Computed values

Calculations on defect chalcopyrite ZnGa₂Se₄ with r2SCAN yield a formation energy of -0.77 eV atom⁻¹.

With PBE+D3, we obtain for MgCdZn₂Si₂O₈ (space group C2/m, monoclinic) a formation energy of -2.11 eV atom⁻¹.

With LAK, we obtain for a 2D form of In₆Te₃SeS₂ (remark: doubtful: it includes the strain energy of another functional's geometry) a formation energy of -0.61 eV atom⁻¹.

With PBE+D3(BJ), we obtain for a sheet of Janus PtSSe (space group P3m1) (1 layer) a formation energy of -0.26 eV atom⁻¹.

Calculations on CoNiGeSi (space group P4mm, tetragonal) with PET-OMat-S (machine-learned potential) yield a formation energy of -0.28 eV atom⁻¹.

With MACE-MPA-0 (machine-learned potential), we obtain for TiPd2Zn (space group P4/mmm) a formation energy of -0.58 eV atom⁻¹.

Calculations on In5GaAl4Sb10 (space group Pm) with PET-OMAD-S (machine-learned potential) yield a formation energy of -0.08 eV atom⁻¹.

With PBE+D3(BJ), we obtain for GaAs a formation energy of -0.31 eV atom⁻¹. Experimentally, it has a formation enthalpy of -71 kJ/mol (298 K).

Calculations on ordered Hg₀.₈Zn₀.₂Te (space group R3m, rhombohedral) with PET-OMat-S+D3(BJ) (machine-learned potential) yield a formation energy of -0.13 eV atom⁻¹.

Calculations on GaNbS₂Se₂ (space group Pm, monoclinic) with r²SCAN+rVV10 (remark: doubtful: it includes the strain energy of another functional's geometry) yield a formation energy of -0.77 eV atom⁻¹.

With PET-OMAD-S (machine-learned potential), we obtain for Ba₂ZnSb₂ (space group Ibam, orthorhombic) a formation energy of -0.87 eV atom⁻¹.

With SevenNet-l3i5 (machine-learned potential), we obtain for Sc₂TaNbO₈ (space group P1, triclinic) a formation energy of -3.06 eV atom⁻¹.

Calculations on Sc₃P₂ (space group P4/m, tetragonal) with PBE yield a formation energy of -1.22 eV atom⁻¹.

Calculations on Li₄TaBiNb₂O₁₂ (space group R3, rhombohedral) with r2SCAN (remark: doubtful: it includes the strain energy of another functional's geometry) yield a formation energy of -2.51 eV atom⁻¹.

With PET-OMAD-S (machine-learned potential), we obtain for Ca₂CdGe (space group Fmmm, orthorhombic) a formation energy of -0.48 eV atom⁻¹.

With revPBE, we obtain for a sheet of Sn3SiGeC3 (space group P3m1) (1 layer) (remark: doubtful: it includes the strain energy of another functional's geometry) a formation energy of 0.47 eV atom⁻¹.